DFT results

a-InGaZnO (In:Ga:Zn = 1:4:1), Ga atom (neighbours O at 1.87, 1.88 and 1.90 Å; H at 1.59 Å; nearest metal In at 2.97 Å; 1.54 Å from the defect) at an O vacancy holding one H (charge -1; as H on metal; the missing O was bonded to 3 Ga; nearest metals Ga at 1.5 Å, Ga at 2.1 Å, Ga at 2.4 Å, Ga at 3.7 Å and Ga at 3.8 Å)
functional: HSE06 on r2SCAN geometries
remark: such values missed their lab check; a learned potential made the glass; metals trap two of the electrons, and in HSE06 such forms are almost never as stable as charge +1
quadrupole coupling C_Q of ⁷¹Ga: 27.2 MHz
field-gradient asymmetry η: 0.89

amorphous In-Ga-Zn oxide (In:Ga:Zn = 2:1:3), Ga atom (bonded to 4 O; to 5 O without the defect; 2.95 Å from the defect) at interstitial H (charge -1; as a hydroxyl; nearest metals Zn at 2.5 Å, Zn at 2.6 Å, In at 2.8 Å, Ga at 3.0 Å and In at 3.2 Å)
functional: LAK on r2SCAN geometries
remark: such values missed their lab check; a learned potential made the glass; it may ionize in a larger cell; metals trap two of the electrons, and in HSE06 such forms are almost never as stable as charge +1; includes a lasting rearrangement of the glass
quadrupole coupling C_Q of ⁷¹Ga: 18.7 MHz